Computed values

At the PBEsol level, interstitial B at the (211) twin boundary in C11b MoSi2 (one solute atom per 0.85 nm²) (remark: not checked against measurements) shows a Rice-Wang embrittlement energy per solute atom, signed negative for embrittlers and positive for cohesion enhancers, solute not redistributed after cleavage of -0.09 eV.